Simulation summary

Calculations on thermal ALD of NiSi on Ni/Si-terminated NiSi(010) (axis lengths b < a < c) by sequential exposure to Ni(Me-amd)2 and SiH2I2 (doses: 10 Pa for 2 s then 100 Pa for 10 s, with 5 s purges, Me-amd: N,N'-dimethylacetamidinate) with a mean-field microkinetic model on optB88-vdW//rev-vdW-DF2 (worse than guessing on published processes) (remark: this model missed its lab check; growth from the precursor alone may be false; the precursor already loosens a ligand as it lands; the model has no sink for the precursor's carbon, so any that stays limits growth; some by-products' volatility is assumed; saturation is unsure, as dense layers rebuild the surface; unlimited, CVD-like growth from an endless supply of gas, off the film's composition, with solid Si3N4 favoured) yield a net GPC (Ni, 300 °C) of 19 atoms/nm², a net GPC (Si, 300 °C) of 6.7 atoms/nm², a net GPC (Ni, 400 °C) of 830 atoms/nm² and a net GPC (Si, 400 °C) of 160 atoms/nm². Calculations on thermal Ni ALD on Ni(111) with Ni(iPr-dad)2 as the precursor and NH3 as the co-reactant (doses: 10 Pa for 2 s then 100 Pa for 10 s, with 5 s purges, iPr-dad: 1,4-diisopropyl-1,4-diazabutadiene) with a mean-field microkinetic model on r2SCAN+rVV10//rev-vdW-DF2 (worse than guessing on published processes) (remark: this model missed its lab check; the model has no sink for the precursor's carbon, so any that stays limits growth; saturation is unsure, as dense layers rebuild the surface; no growth of Ni, with solid C favoured; that may be false, as this functional puts deposition too far uphill) yield a net GPC (Ni, 100 °C) of 0.00 atoms/nm² and a net GPC (Ni, 200 °C) of 0.038 atoms/nm².